initially bare bixbyite In2O3(111), after adsorbing 6.8 H per nm², reaction H(g) → H(surface), 1.78 nm² cell; RPBE//r2SCAN+rVV10 (remark: not checked against measurements; a rebuilt layer, which a real surface needn't reach; electrons probably enter the slab's conduction band, so it's sensitive to the cell and method); mean reaction energy (from zero up to this coverage) -2.41 eV